DFT results

RPBE on rescaled r2SCAN geometries predicts that a freestanding 0.2 nm thick membrane with (110) surface orientation, made of AlNi (space group Pm-3m) (1 atomic layer) has a Fermi-level DOS per atom of 0.552 states/(eV atom).
PBEsol on rescaled r2SCAN geometries gives a suspended 1.25 nm diameter [100]-oriented nanowire of NbAs (space group I4_1md) (24 atoms per repeat, as Nb12As12) (remark: partly reconstructed from the ideal cut; functionals differ widely on its moments; its moments gain little, and may vanish with more k-points) a Fermi-level DOS per atom of 0.744 states/(eV atom).
RPBE on rescaled r2SCAN geometries predicts that a suspended 0.63 nm diameter [110]-oriented nanowire of Ta (space group Im-3m) (8 atoms per repeat) (remark: functionals differ widely on its moments; its moments gain little, and may vanish with more k-points) has a Fermi-level DOS per atom of 1.14 states/(eV atom).
DFT (PBEsol) gives chemical (antisite) disorder in NbAl3 (space group I4/mmm) (D022 structure, long-range order parameter 0.00, where 1 is ordered and 0 random) (remark: a cell changed shape, which a film might not allow) a Fermi-level DOS per atom of 0.52 states/(eV atom) and a per-atom energy increase over the pristine crystal of 0.282 eV per atom.
RPBE on rescaled r2SCAN geometries gives a freestanding 1.76 nm thick membrane with (111) surface orientation, made of Rh (space group Fm-3m) (8 atomic layers, with 8 O atoms/nm² adsorbed in an ordered layer on the top face) (remark: functionals differ widely on its moments) a Fermi-level DOS normalized per conductor atom of 1.54 states/(eV atom).
RPBE on rescaled r2SCAN geometries gives a suspended 0.79 nm diameter [0001]-oriented nanowire of Pd2Si (space group P-62m) (12 atoms per repeat, as Pd8Si4) a Fermi-level DOS per atom of 0.434 states/(eV atom).
DFT (r2SCAN) predicts that a freestanding 0.8 nm thick membrane with (0001) surface orientation, made of MoP (space group P-6m2) (5 atomic layers, both faces P-terminated) has a Fermi-level DOS per atom of 1.06 states/(eV atom).
LDA on PBEsol geometries predicts that randomly placed Al atoms on Zr sites in ZrN (space group Fm-3m) (5.8 per 100 lattice sites, or 12% of the Zr sites) has a Fermi-level DOS per atom of 0.31 states/(eV atom).
DFT (r2SCAN) predicts that a freestanding 0.93 nm thick membrane with (100) surface orientation, made of AlMo3 (space group Pm-3n) (7 atomic layers, both faces Al/Mo-terminated) has a Fermi-level DOS per atom of 0.719 states/(eV atom).
LDA on PBEsol geometries predicts that Si randomly substituted for Mo in MoSi2 (space group I4/mmm) (12.2 per 100 lattice sites, or 37% of the Mo sites) (remark: the lattice partly rebuilt itself on relaxing) has a Fermi-level DOS per atom of 0.33 states/(eV atom).
LDA on PBEsol geometries gives Pt randomly substituted for Si in Pt2Si (space group I4/mmm) (6.1 per 100 lattice sites, or 18% of the Si sites) (remark: even the perfect host changes shape in PBEsol, so it may not keep this structure; a cell changed shape, which a film might not allow) a Fermi-level DOS per atom of 0.38 states/(eV atom).
DFT (PBEsol) predicts that amorphous-phase NiSi2 (melt-quenched) (remark: a learned potential made the glass) has a g(E_F) of 0.34 states/(eV atom) and an energy above the Fm-3m crystal of 0.243 eV/atom.